Computed values

Crystal	Space group	System	Theory	Remark	γ_us (normal relaxation only) [mJ/m²]	Fractional slip displacement at the energy maximum, relaxed only along the plane normal	Maximum restoring stress, relaxation along the plane normal only [GPa]	Generalized stacking fault energy (GSFE) at the end of the slip path, relaxed only normal to the fault plane [mJ/m²]
SiC	P63mc	slip by 1/3[-1100] on (0001), 4H polytype, in the glide set, with 2×10²⁰ free electrons per cm³	r²SCAN	not checked against measurements	3101	0.5	55.46	-1.0